## RuAl [Pm-3m], uniaxial tension along [111] superimposed on a constant hydrostatic pressure of 8 GPa, other stress components relaxed, stress and strain relative to the hydrostatic state
r2SCAN meta-GGA results
remark: run without spin, though a magnetic state lies lower at the highest stress
true tensile stress at 1% strain: 3.57 GPa
true tensile stress at 2.5% strain: 8.34 GPa
true tensile stress at 5% strain: 15.0 GPa
true tensile stress at 7.5% strain: 20.1 GPa
true tensile stress at 10% strain: 23.9 GPa
true tensile stress at 12.5% strain: 26.4 GPa

## AlN [P63mc], ordered alloy with Cd on 1 of 8 Al sites, wurtzite structure, neutral Al7CdN8 cell of symmetry P3m1, in tension along [0001], other stresses relaxed
DFT (PBEsol) results
true tensile stress at 1% strain: 2.44 GPa
true tensile stress at 2.5% strain: 6.14 GPa
true tensile stress at 5% strain: 13.1 GPa
true tensile stress at 7.5% strain: 20.5 GPa
true tensile stress at 10% strain: 27.2 GPa
true tensile stress at 12.5% strain: 32.3 GPa

## GaAs [F-43m], ordered alloy with Si substituting for 1 of 8 As atoms, charge-neutral Ga8As7Si cell with F-43m symmetry, under [111] uniaxial tensile stress, remaining stresses zero
RPBE results
true tensile stress at 15% strain: 10.0 GPa
true tensile stress at 17.5% strain: 9.76 GPa

## InP [F-43m], under [210] uniaxial tensile stress
RPBE results
true tensile stress at 1% strain: 0.68 GPa
true tensile stress at 2.5% strain: 1.71 GPa
true tensile stress at 5% strain: 3.38 GPa
true tensile stress at 7.5% strain: 4.93 GPa
true tensile stress at 10% strain: 6.38 GPa
true tensile stress at 12.5% strain: 7.63 GPa

## SiO2 [P3121], α-quartz structure, in tension along [2-1-13], other stresses relaxed
DFT (PBEsol) results
remark: the indices depend on the axes' setting, which may be turned 180° about c from the usual one
true tensile stress at 6.9% strain: 5.54 GPa
true tensile stress at 7.2% strain: 6.11 GPa
true tensile stress at 7.5% strain: 6.64 GPa
true tensile stress at 8.1% strain: 7.81 GPa
true tensile stress at 8.8% strain: 8.94 GPa
true tensile stress at 10% strain: 11.2 GPa

## Si [Fd-3m], ordered alloy with Ge substituting for 1 of 32 Si atoms, charge-neutral Si31Ge cell with I-43m symmetry, under [111] uniaxial tensile stress, remaining stresses zero
DFT (PBEsol) results
true tensile stress at 1% strain: 1.73 GPa
true tensile stress at 2.5% strain: 4.27 GPa
true tensile stress at 5% strain: 8.29 GPa
true tensile stress at 7.5% strain: 11.9 GPa
true tensile stress at 10% strain: 15.0 GPa
true tensile stress at 12.5% strain: 17.6 GPa

## Ta [Im-3m], under [221] uniaxial tensile stress
r2SCAN meta-GGA results
remark: past the first instability in r2SCAN
true tensile stress at 22.5% strain: 23.9 GPa
true tensile stress at 25% strain: 25.4 GPa
true tensile stress at 27.5% strain: 26.5 GPa
true tensile stress at 30% strain: 26.6 GPa
true tensile stress at 32.5% strain: 26.2 GPa
true tensile stress at 35% strain: 24.6 GPa

## Pt2Si [I4/mmm], under [110] uniaxial tensile stress
DFT (PBEsol) results
true tensile stress at 1% strain: 3.13 GPa
true tensile stress at 1.38% strain: 4.32 GPa
true tensile stress at 1.75% strain: 5.36 GPa
true tensile stress at 2.1% strain: 5.88 GPa
true tensile stress at 2.3% strain: 5.76 GPa
true tensile stress at 2.5% strain: 5.28 GPa

## GaN [P63mc], ordered alloy with In substituting for 1 of 4 Ga atoms, B4 parent lattice, cell formula Ga3InN4, cell symmetry P3m1, total charge 0, complete (0001) planes of In, [0001] tensile test under uniaxial stress conditions
DFT (PBEsol) results
true tensile stress at 14.3% strain: 31.1 GPa
true tensile stress at 15% strain: 31.0 GPa
true tensile stress at 16.2% strain: 30.3 GPa
true tensile stress at 17.5% strain: 26.6 GPa

## SrTiO3 [Pm-3m], cubic perovskite structure, in tension along [111], other stresses relaxed
DFT (PBEsol) results
remark: in r2SCAN the structure is unstable, or nearly so, even before it's strained
true tensile stress at 45% strain: 57.9 GPa
true tensile stress at 47.5% strain: 57.8 GPa
true tensile stress at 50% strain: 57.2 GPa
true tensile stress at 52.5% strain: 56.5 GPa

## Al [Fm-3m], uniaxial tension along [100] superimposed on a constant hydrostatic pressure of 4 GPa, other stress components relaxed, stress and strain relative to the hydrostatic state
DFT (PBEsol) results
true tensile stress at 15% strain: 11.2 GPa
true tensile stress at 17.5% strain: 12.4 GPa

## NiAl [Pm-3m], relaxed [111] tensile loading at a fixed hydrostatic pressure of −2 GPa, stress and strain measured from equilibrium at that pressure
RPBE results
true tensile stress at 1% strain: 2.40 GPa
true tensile stress at 2.5% strain: 5.55 GPa
true tensile stress at 5% strain: 9.91 GPa
true tensile stress at 7.5% strain: 13.2 GPa
true tensile stress at 10% strain: 15.6 GPa

## Ir [Fm-3m], in tension along [211], other stresses relaxed
DFT (PBEsol) results
remark: past the first instability in r2SCAN
true tensile stress at 7.5% strain: 34.2 GPa
true tensile stress at 10% strain: 40.2 GPa
true tensile stress at 12.5% strain: 42.8 GPa
true tensile stress at 15% strain: 42.2 GPa
true tensile stress at 17.5% strain: 40.0 GPa

## Ru [P63/mmc], uniaxial tension along [0001] superimposed on a constant hydrostatic pressure of 8 GPa, other stress components relaxed, stress and strain relative to the hydrostatic state
RPBE results
true tensile stress at 1% strain: 5.62 GPa
true tensile stress at 2.5% strain: 13.6 GPa
true tensile stress at 5% strain: 25.4 GPa
true tensile stress at 7.5% strain: 35.3 GPa

## BN [F-43m], under [100] uniaxial tensile stress
RPBE results
true tensile stress at 1% strain: 7.05 GPa
true tensile stress at 2.5% strain: 17.6 GPa
true tensile stress at 5% strain: 35.0 GPa
true tensile stress at 7.5% strain: 51.8 GPa
true tensile stress at 10% strain: 68.0 GPa
true tensile stress at 12.5% strain: 83.3 GPa

## CoSi2 [Fm-3m], fluorite structure, uniaxial tension along [221], all other stress components relaxed
DFT (PBEsol) results
true tensile stress at 12.5% strain: 18.3 GPa
true tensile stress at 15% strain: 22.5 GPa
true tensile stress at 17.5% strain: 26.1 GPa
true tensile stress at 20% strain: 28.8 GPa
true tensile stress at 22.5% strain: 30.6 GPa
true tensile stress at 25% strain: 31.4 GPa

## TiAl [P4/mmm], L10 structure, in tension along [001], other stresses relaxed
DFT (PBEsol) results
remark: past the first instability in r2SCAN
true tensile stress at 35% strain: 29.8 GPa
true tensile stress at 37.5% strain: 29.8 GPa
true tensile stress at 40% strain: 29.6 GPa
true tensile stress at 42.5% strain: 29.2 GPa

## TiN [Fm-3m], under [211] uniaxial tensile stress
r2SCAN meta-GGA results
true tensile stress at 15% strain: 41.6 GPa
true tensile stress at 17.5% strain: 41.0 GPa
true tensile stress at 20% strain: 38.9 GPa

## Cu [Fm-3m], one-dimensional strain normal to (110), laterally clamped
DFT (PBEsol) results
true tensile stress at 1.2% strain: 3.04 GPa
true tensile stress at 3% strain: 6.93 GPa
true tensile stress at 6% strain: 11.9 GPa
true tensile stress at 9% strain: 15.4 GPa
true tensile stress at 12% strain: 18.0 GPa

## W [Im-3m], one-dimensional strain normal to (111), laterally clamped
RPBE results
true tensile stress at 18% strain: 42.2 GPa
true tensile stress at 21% strain: 44.6 GPa
true tensile stress at 24% strain: 46.4 GPa
true tensile stress at 27% strain: 47.6 GPa
true tensile stress at 30% strain: 48.2 GPa
true tensile stress at 33% strain: 48.1 GPa

## HfO2 [P21/c], baddeleyite cell with a < b < c and β = 100°, uniaxially strained normal to the (001) plane at fixed in-plane lattice parameters
RPBE results
true tensile stress at 1.2% strain: 3.35 GPa
true tensile stress at 3% strain: 7.74 GPa
true tensile stress at 4.5% strain: 10.3 GPa
true tensile stress at 5.2% strain: 11.1 GPa
true tensile stress at 5.6% strain: 11.3 GPa
true tensile stress at 6% strain: 11.1 GPa

## WSi2 [I4/mmm], C11b-type structure, tensile axis [110], uniaxial stress state
DFT (PBEsol) results
true tensile stress at 1% strain: 4.59 GPa
true tensile stress at 2.5% strain: 10.9 GPa
true tensile stress at 5% strain: 19.8 GPa
true tensile stress at 7.5% strain: 27.0 GPa
true tensile stress at 10% strain: 32.5 GPa

## LiTaO3 [R3c], LiNbO3-type, uniaxial tension along [10-10], other stress components relaxed
RPBE results
true tensile stress at 6.9% strain: 6.83 GPa
true tensile stress at 7.5% strain: 6.55 GPa
true tensile stress at 10% strain: 5.66 GPa

## TaC [Fm-3m], in tension along [100], other stresses relaxed
r2SCAN meta-GGA results
remark: past the first instability in r2SCAN
true tensile stress at 7.5% strain: 35.1 GPa
true tensile stress at 10% strain: 39.9 GPa
true tensile stress at 12.5% strain: 42.7 GPa
true tensile stress at 15% strain: 43.1 GPa
true tensile stress at 17.5% strain: 42.7 GPa
true tensile stress at 20% strain: 41.5 GPa